4H-SiC, F_i-Va_Si associate, 4H, k site of the Si sublattice, charge state -2 with S = 1/2, near-Cs symmetry / HSE / total carbon spin population 0.92 electrons / total fluorine spin population 0.04 electrons / total silicon spin population 0.04 electrons
c-Si, Cr_i-C_Si associate, charge state 0, S = 2, approximately Cs symmetry / r²SCAN on HSE06 geometries / total carbon spin population -0.04 electrons / total chromium spin population 3.47 electrons / total silicon spin population 0.57 electrons
alpha-quartz SiO2 (space group P3221), C on Si's site next to N on O's site, charge 0, spin 1/2, about C1 symmetry / DD-PBE0 on HSE06 geometries / total carbon spin population -0.01 electrons / total nitrogen spin population 0.89 electrons / total oxygen spin population 0.11 electrons / total silicon spin population 0.01 electrons
beta-Si3N4 (space group P63/m), C on Si's site next to interstitial H, charge 0, spin 1/2, about Cs symmetry / PBEsol on HSE06 geometries (remark: this charge is never the stable one) / total carbon spin population 0.54 electrons / total hydrogen spin population 0.02 electrons / total nitrogen spin population 0.31 electrons / total silicon spin population 0.13 electrons
monoclinic HfO2 (space group P21/c), C on O's site, charge +3, spin 1/2, on the O site with 3 Hf at a mean 2.08 Å, about C1 symmetry / HSE / total carbon spin population 0.55 electrons / total hafnium spin population 0.16 electrons / total oxygen spin population 0.29 electrons